{"formula": "Pd3Be", "sg": "Cmcm", "case": "(110) top surface, current in that plane and perpendicular to [1-10], single crystal with fully diffuse surfaces", "xc": "r²SCAN + a Boltzmann size-effect model", "remark": "not checked against measurements; its bulk resistivity comes from a calculation that missed its lab check", "electrical resistivity as a 5 nm thin film at 295 K [μΩ cm]": 25.3, "electrical resistivity as a 10 nm thin film at 295 K [μΩ cm]": 16.6, "electrical resistivity as a 20 nm thin film at 295 K [μΩ cm]": 12.0}